Calculations on RuO2* → RuO* + O* on Ru(0001) already carrying 5.9 × 10¹⁴ I adatoms/cm² (periodic surface cell of 1.02 square nanometres) with RPBE//rev-vdW-DF2 (remark: the barrier may be too high, as the path starts above the reactants' lowest state; any barrier to entering the layer is left out) yield a transition-state energy referenced to the vapour-phase reactant of -1.93 eV.
With rev-vdW-DF2, we obtain for the reaction NH3* → NH2* + H* on Mo(110) precovered with 2.3 (Cp) per nm² (1.75 nm² cell) (remark: this method missed its lab check on clean surfaces' barriers; any barrier to entering the layer is left out) a transition-state energy referenced to the vapour-phase reactant of -0.19 eV.